Task: estimate the HSE06 result for substitutional magnesium on the silicon site complexed with substitutional scandium on the silicon site in 4H-SiC (4H polytype, charge 0, spin 3/2, on the hexagonal site of Si and the quasi-cubic site of Si, about Cs symmetry, nucleus: Si with 4 C at 1.85 to 1.89 Å, 3.49 Å from the atom with the most spin, mean of 2 alike) (remark: the ground state is unsure; the isotropic part lacks core polarization).
Answer: isotropic hyperfine interaction with the ²⁹Si nucleus 8.66 MHz and A_dip(²⁹Si) (A∥ = A_iso + 2A_dip) -0.46 MHz

Q: What does RPBE on r2SCAN+rVV10 geometries give for a polar orthorhombic Hf0.5Zr0.5O2(111) thin film (space group Pca2_1) with rhodium (111) top and bottom electrodes shorted together (6 cation planes thick, ordered alloy, fcc Rh strained to fit the film, abrupt single-domain model, polarization counted from cubic fluorite, with 1 O added for each outermost cation at its top interface, at the bottom electrode) (remark: the same calculation in r2SCAN+rVV10 missed its lab check; includes any change in the interface's bonding)?
A: The n-type Schottky barrier for P away from the electrode relative to P toward it is 0.02 eV.

Q: What does RPBE give for Co-for-Ru substitution at the CSL interface of RuAl(110) and 3C-SiC(111) (Si-terminated) (one solute atom per 1.64 nm², matched at 13:20 surface cells, rotated by 16.1°, SiC strained by 0.8% and -1.3%) (remark: the same calculation in r2SCAN missed its lab check; an idealized interface, with no sites tried inside the SiC; includes a transfer of charge that parted faces wouldn't have)?
A: The Rice-Wang strengthening energy per solute atom (positive = strengthening, negative = embrittling), solute remaining on the SiC surface is 0.66 eV.

Q: What does LDA give for layered hexagonal (held flat) AlN with Sr on 4.17% of the cation sites and Ti on 4.17% of the cation sites (stress-free, one quasi-random Al44Sr2Ti2N48 cell) (remark: not checked against measurements)?
A: The cell parameter a is 3.321 Å and the c is 4.174 Å.

Q: What does optB86b-vdW give for a single H-MoTe2 sheet lying on a polar single sheet of CuGaP2Se6 (√3×√3 on 1×1 cells, rotated by 30°, the polar layer strained to fit, the polar layer's dipole away from H-MoTe2, which lies on its side without the Cu) (remark: not checked against measurements; the polarity is only the starting one, as the polar layer doesn't keep both)?
A: The valence band edge E_v relative to the vacuum above the top surface is -4.996 eV and the CBM energy referenced to the top-surface vacuum level is -4.342 eV.

Task: estimate the rev-vdW-DF2 result for CH3 adsorbed on Rh(111) precovered with 2.5 Me-amd per nm² (1.57 nm² cell, Me-amd: N,N'-dimethylacetamidinate).
Answer: shortest interfacial C–Rh bond, adsorbate C to surface Rh 2.26 Å and C-H bond length of the adsorbed species 1.12 Å

Task: estimate the r2SCAN+rVV10 on r2SCAN geometries result for cleavage through a sheet of Ir on Mo sites in the (001) plane of MoSi2 (I4/mmm) (C11b structure, 2.44 Ir per nm² or 1 per 4 primitive cells of the plane, neutral cell, cut between atomic planes 1.33 Å apart, with Si outermost on both sides) (remark: not checked against measurements).
Answer: change in rigid work of separation per Ir atom relative to the pure crystal -1.30 eV, σ_max of the rigid traction–separation curve (estimated at the r²SCAN peak position) 34.2 GPa and peak traction change Δσ_max/σ_max,0 relative to the pure crystal (estimated at the r²SCAN peak opening) -5.9 %

Q: What does HSE06 ΔSCF on r2SCAN+rVV10 geometries give for a surface Si atom (bonded to 3 N, and to F of the adsorbate; 0.2 Å below the adsorbate-free surface's top heavy atom) beside reacted hexafluorobutadiene (split into C2F3 (on N and Si), C2F2 (on N and Si) and F (on Si)) on bare β-Si3N4(0001) (coverage 0.67 per nm²) (remark: its lab check passed, but had no case like this; the surface is metastable, as it has a lower form; other products may be lower)?
A: The Si 2p3/2 binding energy (referenced to the vacuum level of the adsorbate-free surface, calibrated to one measured line) is 107.90 eV and the Si 2p3/2 binding energy shift relative to the substrate peak is 1.09 eV.